Experiment gives undoped CaF2 (Fm-3m) a band gap of 12.0 eV (298 K).
Q: What does LDA give for Te substituting for Ca in CaF2 (Fm-3m) (1 in 8)?
A: The calculated widest gap near the Fermi level is 3.106 eV and the calculated gap between filled and empty levels is 0.760 eV.

Q: What does PBEsol+D3 give for boron disulfide (P21/c)?
A: The calculated widest gap near the Fermi level is 2.276 eV and the calculated gap between filled and empty levels is 2.276 eV.